Calculated properties

Formula, Symmetry, Case, Method, Remark, Result
ordered Hf₀.₅Zr₀.₅O₂, Pc, "point defect W_{Hf}, polar orthorhombic phase, Hf and Zr in alternate (001) planes, charge -2, spin 1, about C1 symmetry, nucleus: Zr with 7 O at 2.06 to 2.33 Å and 1 W at 2.87 Å, 2.87 Å from the atom with the most spin", hybrid DFT (HSE06), hardly checked against measurements for such a metal; this charge is never the stable one; the isotropic part lacks core polarization, ⁹¹Zr anisotropic hyperfine coupling constant b (A∥ = a + 2b) 1.99 MHz
α-alumina, R3̄c, "point defect P_{Al}, charge -2, C3 symmetry", DFT (r2SCAN), -, average P–O bond length over 3 bonds to the defect P 1.930 Å; net integrated spin magnetization 0 Bohr magnetons
α-cristobalite SiO₂(101) with a single-silanol density of 4.9 nm⁻², -, "band of the bend of OH bonded to Si (2 modes per cell) at the reacting site after the step Hf-O-H* + GaMe3 → Hf-O-GaMe2* + CH4 (earlier: HfCl4 binds at O-H and loses Cl as HCl, then H2O replaces the grafted group's Cl with OH, releasing HCl (three times)), 1.6 nm² cell", rev-vdW-DF2, not checked against measurements; the product may have lower forms, per-cell infrared absorption intensity for light polarized normal to the surface 160 km/mol
(2×2) reconstruction of clean GaAs(111)B, -, "reaction CBr4(g) → CBr3* + Br* (dissociative adsorption) at two atoms of one trimer (bare As and bare As), 1.66 nm² cell", RPBE//r2SCAN+rVV10, r2SCAN+rVV10 missed its lab check on barriers; a structure isn't fully relaxed; the path was followed in a higher electronic state, activation energy with respect to the adsorbed reactant 1.65 eV; relative energy of the transition state (zero = separated reactants) 1.74 eV; activation energy of the reverse reaction 1.36 eV; overall kinetic barrier (largest cumulative energy climb between any state and a later one) 1.74 eV
aqueous reaction in which the ClO⁻ anion oxidizes the germanium–silicon bond of the SiGe model cluster GeH₂(OH)-SiH₃, -, "3 further explicit waters, etchant at 1 mol/L, multistep oxidation", PBE0-D3(BJ)/SMD//B3LYP-D4, "this method missed its lab check; no saddle was found, so a constrained structure stands in for it", "Gibbs energy of activation Δ‡G for TS1 measured from the isolated reactants (formation of the Ge-O bond, 25 °C) 38.5 kJ mol⁻¹"
bilayer of GaSe-type Ga2SeTe (Te-Ga-Ga-Se from the bottom) on SnSe2 in AbC CbbC stacking, -, "sites lettered from the bottom, anions in capitals, strained to a common lattice", rev-vdW-DF2, "not checked against measurements; rough, as the gap is nearly or fully closed; sensitive to the choice of valence shells", energy relative to AbC AccA stacking 95.69 meV per unit cell; spacing of the atomic planes bounding the van der Waals gap 3.943 Å
Mn replacing Ti at the (101) twin boundary of C54-type TiSi₂, -, "2.49 solute atoms per nm², with a the shortest axis and c the longest", LDA + Landauer transport, the same calculation in r2SCAN missed its lab check on pure metals' clean boundaries; what a magnetic solute adds depends strongly on the functional; the functionals differ on the solute's moment; may not be converged; its magnetic state is unsure, RA_doped − RA_clean 1.13 fΩ m²; ASR (area-specific resistance) 2.10 fΩ m²; mean electron reflection probability 57.4 %; Landauer G/A 0.2731 ×10¹⁵ S/m²
the reaction (CH3)2NNH2* → N(CH3)2* + NH2* on Ru(0001) precovered with 4.9 C2H5 per nm², -, 1.02 nm² cell, optB88-vdW//rev-vdW-DF2, "the same calculation in rev-vdW-DF2 missed its lab check on clean surfaces' barriers; the layer has a lower arrangement that the search missed; the barrier may be too high, as the path starts above the reactants' lowest state; the search may have missed a lower arrangement of the layer", barrier height from the adsorbed reactant to the transition state 0.60 eV; difference in gas-referenced transition-state energy between the covered and clean surfaces (covered − clean) 1.10 eV
the reaction CoCp2* → Co(Cp)* + (Cp)* on Co/Si-terminated CoSi(100), -, -, harmonic transition-state theory on RPBE//rev-vdW-DF2, "the path may rise further; only an estimate, as no saddle converged", log₁₀ of the forward rate constant kf (s⁻¹) at 200 °C -2.9; log₁₀ of the forward rate constant kf (s⁻¹) at 300 °C -0.1; log₁₀ of the forward rate constant kf (s⁻¹) at 400 °C 1.9; log10 of the backward rate constant in site⁻¹ s⁻¹ at 300 °C and unit coverages -10.2; log10 of the probability of reaction per surface impingement from the gas at 300 °C -16.5
silicon (Si), -, "Au_{Si}-Al_{Si} complex, charge 0, spin 1, about C3v symmetry, nucleus: Si with 3 Si at 2.34 to 2.36 Å and 1 Au at 2.42 Å, 2.42 Å from the atom with the most spin, mean of 3 alike", r2SCAN on HSE06 geometries, the ground state is unsure, site spin magnetisation (Voronoi-cell integration) 0.225 electrons
a-InGaZnO (In:Ga:Zn = 2:1:2), -, "O atom (bonded to 2 In and 1 Ga at 1.91 to 2.15 Å), defect-free, quenched sample 6", HSE06 on r2SCAN geometries, "such values missed their lab check; a learned potential made the glass; the sign means little, as η is near 1", electric quadrupole coupling constant C_Q of the O-17 nucleus -2.95 MHz
Langmuir–Hinshelwood step NH₃* + O* → NH₂* + OH* on the (111) surface of Rh precovered with 11.9 O per nm², -, 1.01 nm² cell, harmonic transition-state theory on rev-vdW-DF2, this method missed its lab check on clean surfaces' barriers, "log10(kf/s⁻¹) at 200 °C, per site at unit coverages -4.0; log10(kf/s⁻¹) at 300 °C, per site at unit coverages -1.1; log10(kf/s⁻¹) at 400 °C, per site at unit coverages 0.9; log10 of the backward rate constant in site⁻¹ s⁻¹ at 300 °C and unit coverages 6.7"
Ag_6 cluster supported on bare rutile TiO₂(110), -, lowest heaped or upright form, r2SCAN+rVV10, depends on the slab's thickness, "minimum Ag–Ag distance within the cluster 2.66 Å; shortest distance to a surface O atom 2.19 Å; total Bader charge of the cluster 1.41 e; μ_spin(cluster), Hirshfeld 0.0 Bohr magnetons; adhesion energy relative to the free cluster frozen in its supported geometry (positive = bound) 4.39 eV"
Ga7AlAs8, F-43m, "interstitial Li, an ordered alloy", r2SCAN with HSE06 band edges, a lower state may be missing, highest thermodynamically stable charge state 1 e; lowest stable defect charge state 0.00 e
magnesium oxide (MgO), -, "point defect Pt_{Mg}, charge 0, spin 1, about Oh symmetry, nucleus: Mg with 6 O at 2.02 to 2.11 Å, 4.25 Å from the atom with the most spin, mean of 6 alike", PBEsol on HSE06 geometries, the isotropic part lacks core polarization, isotropic hyperfine constant a(²⁵Mg) -2.92 MHz; axial component b of the ²⁵Mg hyperfine tensor (A∥ = A_iso + 2b) -0.28 MHz
4H-silicon carbide, -, "point defect Au_{Si}, 4H polytype, charge +1, spin 1, on the hexagonal site of Si, about Cs symmetry", PBEsol on HSE06 geometries, the ground state is unsure, sum of Au atomic spin populations 0.37 electrons; sum of C atomic spin populations 1.40 electrons; sum of Si atomic spin populations 0.23 electrons
amorphous InGaZnO4 of low density (5.53 g/cm³), -, "In atom (neighbours O at 2.08, 2.13 and 2.26 Å; H at 1.69 Å; nearest metal Ga at 3.37 Å; 1.69 Å from the defect) at an O vacancy with one H 2.7 Å away (charge -1; as H on metal; the missing O was bonded to 2 In and 1 Zn; the metals nearest to the vacant site are Zn at 1.7 Å, In at 1.7 Å, In at 2.3 Å, Zn at 3.2 Å and In at 3.3 Å)", DFT (r2SCAN), "such values missed their lab check, which had only other elements; a learned potential made the glass; metals trap two of the electrons, and in HSE06 such forms are almost never as stable as charge +1", ¹¹⁵In NMR quadrupolar coupling parameter C_Q -594 MHz; η (EFG) 0.55
reaction of Rh(CH₂CHCH₂)₃ with CH₃SH to form Rh(CH₂CHCH₂)₂(CH₃S) and CH₃CHCH₂ in the gas phase, -, -, PBE0-D3(BJ)//ωB97X-D3(BJ), the same calculation in ωB97M-V missed its lab check on transition metals' reaction enthalpies, enthalpy of reaction at 298 K -20.0 kJ mol⁻¹
Ni2Si, Pnma, "Y migration by the vacancy mechanism, on Ni's site, paired with a vacancy of Ni, axes b < a < c", optB86b-vdW on r2SCAN geometries, not checked against measurements; an upper bound; activation energies built on it missed their lab check, migration energy along [100] 1.53 eV; upper-bound activation energy for migration in three dimensions 1.86 eV; energy of the highest solute–vacancy exchange transition state above the lowest-energy solute–vacancy pair 1.04 eV
rutile SnO2, P42/mnm, "Sc on Sn's site, charge 0, spin 1/2, about Cs symmetry, nucleus: Sc with 6 O at 2.02 to 2.26 Å, part of the defect, 2.26 Å from the atom with the most spin", hybrid DFT (HSE06), -, site spin magnetisation (Voronoi-cell integration) -0.009 electrons; spin-up minus spin-down s occupation in the atom's PAW sphere -0.001 electrons; Np↑ − Np↓ in the atom's PAW sphere -0.002 electrons; Nd↑ − Nd↓ in the atom's PAW sphere -0.008 electrons
decomposition of surface-bound MoO₂I₂ to surface-bound MoO₂I and I on Mo(321) with 5.4 coadsorbed Si atoms per nm², -, 1.11 nm² cell, optB88-vdW//rev-vdW-DF2, the same calculation in rev-vdW-DF2 missed its lab check on clean surfaces' barriers, "Ea,app (from the gas-phase reactant) -4.15 eV; difference in gas-referenced transition-state energy between the covered and clean surfaces (covered − clean) 2.55 eV"
gaseous WOCl2I2, -, -, ωB97X-D3(BJ), -, dipole moment 0.66 D
gas-phase ligand exchange between MoO₂(C₂H₅)Cl and Zn(C₂H₅)₂ to form MoO₂(C₂H₅)₂ and Zn(C₂H₅)Cl, -, -, PW6B95-D3(BJ) on a saddle from the learned potential OrbMol-v2, not checked against measurements; DFT didn't confirm this saddle, electronic energy of the singlet transition state relative to the separated reactants -27.9 kJ mol⁻¹
a shorted capacitor of monoclinic (P21/c) Hf0.5Zr0.5O2 (001) between N-ended TiN(111) electrodes, -, "8 cation planes thick, ordered alloy, clamped to the polar phase's lattice, twofold axis a along the polar phase's long axis, rock-salt TiN strained to fit the film, abrupt single-domain model", LDA on r2SCAN+rVV10 geometries, not checked against measurements; an electrode reconstructed, magnitude of the film's internal electric field along the surface normal 0.6 MV/cm